First-principles data

tetragonal Ca4Mg [I4/m], (110)-oriented surface, slab thickness = 13.6 Å; HISS; calculated Eg: 0.0 eV
Mg3Ag2Ga4Al2 [P-3m1]; HSE06; calculated Eg: 0.0 eV
monoclinic Cu2CdGeSeTe3 [Cm]; LDA; calculated Eg: 0.0 eV
monoclinic Sc3Hf2ZrN6 [C2/m]; TM; calculated Eg: 0.0 eV
Cs2HgTe2 [Ibam]; LAK; calculated Eg: 1.8 eV
luzonite AlGa3As4 [P-43m]; GW (G0W0@PBE); calculated Eg: 1.6 eV [experiment: Ga0.75Al0.25As (alloy, F-43m): band gap 1.81 eV (film, 300 K, direct, reflectivity)]
Co3Zn [P4/mmm], (110) surface, 8.9 Å film; HSE06; calculated Eg: 0.0 eV
orthorhombic Co2Ni3As2 [Ibam]; HSE06; calculated Eg: 0.0 eV